Calculated properties

Within hybrid DFT (HSE06), NpPd2Si2 (I4/mmm) (remark: not the ground state) is found to have an average volume per atom of 17.5 Å^3/atom.
Within SCAN+rVV10, Sr2CdZnO2Te2 (P3m1) is found to have an average volume per atom of 24.3 Å^3/atom.
CaLaCu2Si4 (Amm2) was studied in PET-OMat-S (machine-learned potential), where its average volume per atom equals 18.3 Å^3/atom.
NbCo8 (I4/mmm) was studied in DFT-PBEsol, where its average volume per atom equals 11.0 Å^3/atom.